DFT results

ordered In₀.₇₅Ga₀.₂₅As (P4̄3m)
functional: SevenNet-0 (machine-learned potential)
average volume per atom: 28.1 Å³ per atom

ordered Si₀.₅Sn₀.₅ (P6₃/mmc)
functional: DFT-LDA
bulk elastic modulus: 72 GPa